| Compound | Space group | Functional | Result |
|---|---|---|---|
| Ir1 Ta2 V1 | P42/mmc | r²SCAN | DOS at EF with SOC 0.44 per eV per atom; atomization energy per atom with SOC 7.00 eV per atom |
| NbSnSb | Fddd | r²SCAN | DOS at EF with SOC 0.37 per eV per atom |
| LiNi2Sn | Fm-3m | r²SCAN | DOS at EF with SOC 0.57 per eV per atom |
| TaNb3W2Mo6 | Immm | r²SCAN | DOS at EF with SOC 0.45 per eV per atom |
| Ga4Al2Sn | P-1 | r²SCAN | DOS at EF with SOC 0.37 per eV per atom |
| Bi1 Ho2 O2 | I4/mmm | r²SCAN | DOS at EF with SOC 0.10 per eV per atom |
| Ir2 La1 N1 Si2 | I4/mmm | r²SCAN | DOS at EF with SOC 0.32 per eV per atom; atomization energy per atom with SOC 6.36 eV per atom |
| Al3 Co1 Hf1 | Pnma | r²SCAN | DOS at EF with SOC 0.56 per eV per atom; atomization energy per atom with SOC 4.70 eV per atom |
| Ir1 Pd2 Y3 | Cmmm | r²SCAN | DOS at EF with SOC 0.53 per eV per atom |
| In1 Pa2 Sb3 | P-4m2 | r2SCAN+rVV10 | DOS at EF with SOC 0.62 per eV per atom |
| Au5 Ga1 Sn1 | P4/mmm | r²SCAN | DOS at EF with SOC 0.36 per eV per atom |
| Fe1 Hf4 Ni1 | I422 | r²SCAN | DOS at EF with SOC 0.96 per eV per atom; atomization energy per atom with SOC 5.71 eV per atom |